Q: What does r2SCAN meta-GGA give for magnesium disulfate (MgS2O7) (P-1)?
A: The bulk modulus K is 37 GPa.

Task: estimate the r2SCAN meta-GGA result for Sm2FeGe4 (Amm2).
Answer: bulk modulus K 82 GPa

Task: estimate the r2SCAN meta-GGA result for NbNi15Sb4 (C2/m).
Answer: bulk modulus K 194 GPa

Q: What does r2SCAN meta-GGA give for TlLiCs2F6 (Fm-3m)?
A: The bulk modulus K is 40 GPa.

Task: estimate the r2SCAN meta-GGA result for SnCu2Se2S (Cmc21).
Answer: bulk modulus K 65 GPa

Task: estimate the r2SCAN+rVV10 result for tin monotelluride (SnTe) (Pnma).
Answer: bulk modulus K 25 GPa
Experiment gives SnTe (cubic, Fm-3m) a bulk modulus of 43.5 GPa (300 K).

Q: What does r2SCAN+rVV10 give for SrCa2Sb2 (P-3m1)?
A: The bulk modulus K is 34 GPa.

Task: estimate the r2SCAN meta-GGA result for Al3PdLa (I4mm).
Answer: bulk modulus K 90 GPa